Calculations on anatase TiO2 (I41/amd) (+3% shear strain between [110] and [001]) with PBEsol (remark: doubtful: the differences between the cells may be largely numerical noise or rounding) yield a lowest optical-branch frequency at the BZ center (negative for an imaginary mode) of 139.3 cm^-1.
With SevenNet-l3i5 (machine-learned potential), we obtain for PdTiN2 (P63/mmc) (remark: doubtful: it relaxed to a cell whose proportions differ from the given one's by over 8%) a lowest optical-branch frequency at the BZ center (negative for an imaginary mode) of -161.2 cm^-1.
Calculations on Ir$_3$LaSi$_2$ (P6/mmm, #191) with PET-MAD-S 1.6 (machine-learned potential) yield a lowest optical-branch frequency at the BZ center (negative for an imaginary mode) of 67.53 cm^-1.
With SevenNet-0 (machine-learned potential), we obtain for Ba$_2$OTe (P3m1, #156) (at a pressure of 1.5 GPa) a lowest optical-branch frequency at the BZ center (negative for an imaginary mode) of 32.81 cm^-1.